IGZO (InGaZnO4) [P2/m], Sn_In–Vac_In center, Ga and Zn ordered in rows, charge -1, spin 1/2, on the In site with 6 O at a mean 2.19 Å and the In site with 6 O at a mean 2.19 Å, about C1 symmetry, nucleus: In with 6 O at 2.09 to 2.27 Å, 2.23 Å from the atom with the most spin by PBEsol on HSE06 geometries (remark: the isotropic part lacks core polarization) -> ¹¹⁵In isotropic hyperfine constant -84.0 MHz, ¹¹⁵In anisotropic HF coupling A_aniso (A∥ = A_iso + 2A_aniso) -1.70 MHz
cubic indium(III) oxide, S_O, charge +3, spin 1/2, about C1 symmetry, nucleus: In with 5 O at 2.07 to 2.20 Å and 1 S at 2.61 Å, 2.61 Å from the atom with the most spin by PBEsol on HSE06 geometries (remark: this charge is never the stable one; the isotropic part lacks core polarization) -> ¹¹⁵In isotropic hyperfine constant -52.5 MHz, ¹¹⁵In anisotropic HF coupling A_aniso (A∥ = A_iso + 2A_aniso) -0.68 MHz